Simulation summary

Compound & Case & Theory & Remark & E_pot relative to the resting slab plus the isolated projectile [eV] \\
\hline
MoS₂ in the monolayer limit & one impact of a neutral 25 eV He atom, incident along the normal, aimed at a point 0.1 Å from the highest Mo atom, on a line that passes 1.77 Å from S at the top and 1.80 Å from S at the top, slab at 0 K, at the moment of the greatest force on the projectile & PBEsol on r2SCAN geometries & not checked against measurements; one trajectory, not a mean & 23.37 \\
pristine Pt(111) & one impact of a neutral 6.8 eV Xe atom, incident angle 45° (0° = normal), undeflected path 1.71 Å from one Pt and 0.47 Å from a second, both in the topmost layer, sample at 0 K, frame with the highest force on the projectile & RPBE on r2SCAN geometries & not checked against measurements; one trajectory, not a mean & 2.91 \\
pristine Si(100) in the p(2×2) asymmetric-dimer structure & one impact of a neutral 25 eV He atom, incident along the normal, on a line that passes 1.79 Å from Si at the top and 0.84 Å from Si 1.4 Å below the top, slab at 0 K, at the moment of the greatest force on the projectile & r2SCAN+rVV10 on r2SCAN geometries & not checked against measurements; one trajectory, not a mean & 16.88 \\
a-SiO₂ surface at a free OH coverage of 1.4 per nm² & one impact of a neutral 25 eV Ar atom, incident along the normal, aimed at a point 0.1 Å from the highest Si atom, on a line that passes 1.28 Å from O at the top and 1.96 Å from H 0.1 Å above the top, slab at 0 K, at the moment of the greatest force on the projectile & RPBE on r2SCAN geometries & not checked against measurements; one trajectory, not a mean; a learned potential made the glass & 12.54 \\
pristine W(100) & one impact of a neutral 25 eV He atom, incident along the normal, on a line that passes 0.70 Å from W at the top and 1.57 Å from W 1.5 Å below the top, slab at 0 K, at the moment of the greatest force on the projectile & RPBE on r2SCAN geometries & not checked against measurements; one trajectory, not a mean & 15.45 \\
clean m-HfO₂(1̄11) & one impact of a neutral 25 eV Ar atom, incident along the normal, aimed at a point 0.1 Å from the middle of the widest gap between the top atoms, on a line that passes 0.30 Å from O 2.0 Å below the top and 1.78 Å from Hf 1.5 Å below the top, slab at 0 K, at the moment of the greatest force on the projectile & r2SCAN+rVV10 on r2SCAN geometries & not checked against measurements; one trajectory, not a mean & 13.62 \\
pristine Cu(111) & one impact of a neutral 25 eV O atom, arriving at 90° to the surface plane, directed at a point 0.1 Å from the highest copper atom, line of approach 0.10 Å from top Cu and 1.36 Å from Cu 2.1 Å down from the top, target at 0 K, as the force on the impinging particle reaches its maximum & r2SCAN+rVV10 on r2SCAN geometries & not checked against measurements; one trajectory, not a mean & 19.80 \\